{"compound": "beta-Si3N4", "space_group": "P63/m", "system": "interstitial Rh, in its lowest form at each charge", "method": "DD-r2SCAN", "remark": "the supercell may bias an open shell's anisotropy; not checked against measurements", "slope of the formation energy with tensile biaxial strain in the (001) plane (charge 0) [meV/%]": -66, "slope of the formation energy with tensile strain under uniaxial stress along [100] (charge 0, minimum over orientations) [meV/%]": -55, "slope of the formation energy with tensile strain under uniaxial stress along [100] (charge 0, maximum over orientations) [meV/%]": 21}
{"compound": "aqueous conversion of [WF5(H2O)] (octahedral, doublet) to [WF5(H2O)2] (pentagonal bipyramidal, doublet)", "system": "any H2O consumed or released counted as liquid water", "method": "PBE0-D3(BJ)/SMD//B3LYP-D4 with no outer waters", "remark": "not checked against measurements", "standard Gibbs energy change at 25 °C [kJ/mol]": 29.3}
{"compound": "HfO2", "space_group": "Pca21", "system": "interstitial Ru", "method": "DD-RSH-CAM", "distance from the Ru atom to its nearest neighbour, O (charge -2) [Å]": 1.99}
{"compound": "the reaction CCCHCHCHCC* → CHCHCC* + CHCC* on Mo(110)", "method": "optB88-vdW//rev-vdW-DF2", "remark": "the same calculation in rev-vdW-DF2 missed its lab check", "activation barrier from the adsorbed reactant [eV]": 1.17}